r2SCAN+rVV10 predicts that a short-circuited Al(001)/BaTiO₃(001)/Al(001) capacitor with a tetragonal P4mm film (17 cation planes thick, ending in TiO2, fcc Al strained to fit the film, abrupt single-domain model, planes counted from the interface that the polarization points away from) (remark: not checked against measurements) has a N(EF) in cation plane 1 of 1.1 per eV per cation, a N(EF) in cation plane 2 of 0.013 per eV per cation, a N(EF) in cation plane 3 of 0.43 per eV per cation, a N(EF) in cation plane 4 of 0.0044 per eV per cation, a N(EF) in cation plane 5 of 0.24 per eV per cation and a N(EF) in cation plane 6 of 0.0028 per eV per cation.

DFT (r2SCAN) predicts that a N-for-O substitution in c-indium sesquioxide (q = +2, point group C1) has a length of the defect's N-O bond of 1.408 angstrom and a total spin magnetic moment of 1 Bohr magnetons.

HSE06 ΔSCF on r2SCAN geometries gives a Zn atom (with a share of the trapped electrons; neighbours O at 1.94, 1.98 and 2.21 Å; nearest metal In at 2.71 Å; 4.77 Å from the defect) at interstitial H (charge -1; as a hydroxyl; nearest metals In at 2.6 Å, Zn at 2.7 Å, In at 2.7 Å, In at 2.7 Å and In at 2.8 Å) in amorphous multicomponent oxide with In, Ga and Zn cations in a mole ratio of 2:1:2 (remark: not checked against measurements; a learned potential made the glass; it may ionize in a larger cell; metals trap two of the electrons, and in HSE06 such forms are almost never as stable as charge +1; includes a lasting rearrangement of the glass; without the cell's charged background, about 0.2 eV higher per unit of positive charge) a ΔBE(Zn 2p) relative to the Zn mean in the defect-free film of -0.47 eV.

ωB97M-V/SMD//B3LYP-D4 with no outer waters predicts that [TiOF(H₂O)₄]⁺ dissolved in water (distorted octahedral structure, 2S + 1 = 1) has a partial charge on Ti from IAO population analysis of 1.46 e, an IAO charge on the F ligand of -0.56 e, a mean IAO fragment charge per aquo ligand of 0.18 e, an IAO atomic charge of the oxido ligand of -0.63 e and a maximum hydrogen IAO charge of 0.450 e.

LAK on r2SCAN geometries gives an O atom (bonded to 2 Ga and 1 Zn; 3.16 Å from the defect) at an O vacancy (charge 0; the missing O was bonded to 1 In and 3 Zn; nearest metals In at 1.4 Å, Zn at 1.7 Å, Zn at 2.1 Å, Zn at 2.4 Å and Ga at 3.7 Å) in amorphous InGaZnO₄ cooled from the melt at 270 K/ps (remark: such values missed their lab check; a learned potential made the glass; the sign means little, as η is near 1) a C_Q (e²qQ/h) of ¹⁷O of -2.34 MHz.

hybrid DFT (HSE06) gives interstitial N in monoclinic HfO2 [P21/c] (net spin 1 μB at charge -2 and 0 μB at charge -3) (remark: one charge is never the lowest (negative U); the same atoms are lower as another defect; such values missed their lab check) a ΔE_rel at q = -2, initial geometry q = -3 of 1.79 eV, a dimensionless Huang–Rhys coupling constant S for the defect relaxing in charge state -2 from its charge -3 geometry of 79, an effective phonon frequency ħΩ for charge state -2 in the -2/-3 configuration coordinate diagram of 20 meV, a ΔE_rel at q = -3, initial geometry q = -2 of 1.85 eV, a dimensionless Huang–Rhys coupling constant S for the defect relaxing in charge state -3 from its charge -2 geometry of 77 and an effective phonon frequency ħΩ for charge state -3 in the -2/-3 configuration coordinate diagram of 21 meV.

HSE06 (partly with r2SCAN force constants) + T-matrix and Boltzmann transport predicts that Si on B's site in cubic BAs [F-43m] (charge +1, no free-carrier scattering, 1e20 defects/cm³, 300 K, relaxation-time approximation) (remark: the same calculation in r2SCAN missed its lab check on dopants that give free carriers) has a phonon frequency f_50 at 50% of the accumulated κph of 4.5 THz and a phonon MFP Λ at κ_cum/κL = 50% of 370 nm.

r2SCAN+rVV10 gives a bilayer of GaSe-type Ga2SSe (Se-Ga-Ga-S from the bottom) on H-MoTe2 with its upper layer shifted 7/12 of the cell's long diagonal from AbA AccA stacking (sites lettered from the bottom, anions in capitals, strained to a common lattice, AbA BaaB is at 1/3) (remark: not checked against measurements) an energy relative to AbA BaaB stacking of 20.20 meV per unit cell, a spacing of the atomic planes bounding the van der Waals gap of 3.570 angstrom and a potential step (top vacuum minus bottom vacuum) of -160.1 mV.